Calculated properties

Q: What does B3LYP give for AlAs<sub>3</sub>GaIn (P3m1, no. 156)?
A: The calculated smallest direct gap is 0.938 eV.

Q: What does HSE06@PBE give for beta-tin(II) fluoride (P2<sub>1</sub>2<sub>1</sub>2<sub>1</sub>, no. 19)?
A: The calculated smallest direct gap is 4.835 eV.

Task: estimate the HSE06@PBE result for K<sub>5</sub>RbS<sub>6</sub> (Amm2, no. 38) (-3% biaxial strain in the (100) plane).
Answer: calculated smallest direct gap 2.693 eV

Q: What does GW (G₀W₀@PBEsol) give for 3R-tungsten disulphide (R3m, no. 160) (-3% biaxial strain in the (0001) plane)?
A: The calculated smallest direct gap is 2.679 eV.
Experiment gives unstrained WS2 (3R, R3m) a smallest direct gap of 2.06 eV (77 K, A exciton transition energy, exciton binding not added).

Q: What does DFT-PBE give for InGa2AlO6 (Cm) (+1.5% biaxial strain in the (001) plane)?
A: The calculated smallest direct gap is 1.962 eV.

Q: What does HSE06@PBE give for As<sub>2</sub>MoO<sub>8</sub>Si (Pm, no. 6)?
A: The calculated smallest direct gap is 3.238 eV.

Q: What does DFT (LDA) give for a sheet of NbWReS6?
A: The calculated smallest direct gap is 1.359 eV.

Q: What does SCAN give for CdMgO<sub>3</sub>Zn (Cm, no. 8)?
A: The calculated smallest direct gap is 1.249 eV.

Q: What does HSE06@PBE give for In2GaAlO6 (P-6m2) (-4.5% biaxial strain in the (0001) plane)?
A: The calculated smallest direct gap is 3.793 eV.

Q: What does DFT-PBEsol give for ordered CuGa<sub>0.5</sub>Al<sub>0.5</sub>O<sub>2</sub> (P-3m1, no. 164)?
A: The calculated smallest direct gap is 2.115 eV.

Q: What does DFT (LDA) give for AgBrClIn (Amm2, no. 38) (-1.5% uniaxial strain along [100])?
A: The calculated smallest direct gap is 1.632 eV.

Task: estimate the HSE03 result for cuprous iodide (P3m1, no. 156).
Answer: calculated smallest direct gap 2.710 eV
In experiments on CuI (F-43m), the band gap is 3.1 eV (approximate value).

Q: What does GW (G₀W₀@PBE) give for ordered Ge<sub>0.5</sub>Si<sub>0.5</sub>O<sub>2</sub> (Cmmm, no. 65) (on the lattice of SnSiO4)?
A: The calculated smallest direct gap is 2.905 eV.

Q: What does PBE0@PBE give for Ag<sub>3</sub>LiS<sub>2</sub> (Ibam, no. 72) (+1.5% uniaxial strain along [100])?
A: The calculated smallest direct gap is 3.112 eV.

Task: estimate the PBE+D3(BJ) result for AlBN<sub>2</sub> (P3m1, no. 156).
Answer: calculated smallest direct gap 1.600 eV

Task: estimate the HSE06@PBE result for ordered Cd<sub>0.75</sub>Hg<sub>0.25</sub>Te (Cm, no. 8) (+2% biaxial strain in the (100) plane, other dimensions held).
Answer: calculated smallest direct gap 0.778 eV
As measured, Cd0.75Hg0.25Te (alloy, F-43m) has an optical gap of 1.03 eV (film, electrodeposited, annealed at 300 C, optical absorption).